First-principles data

formula & system & theory & remark & Cl-Si distance in the transition state (breaking bond) [Å] & magnitude of the transition state's imaginary frequency (rigid slab) [cm-1] & net Bader charge on the adsorbate in the transition state [e] & zero-point correction to the forward barrier [eV] \\
\hline
the reaction SiHCl3* → SiHCl2* + Cl* on Si-terminated MnP-type RhSi(011) (axes b < a < c) precovered with 3.8 CH2CHCH2 per nm² & 1.58 nm² cell & rev-vdW-DF2 & the layer has a lower arrangement that the search missed; the layer rearranges into a higher form than its reference, and a lower one may exist; the saddle is mainly another motion than the bond's breaking; further bonds break past the saddle & 2.08 & 89 & -0.13 & -0.05 \\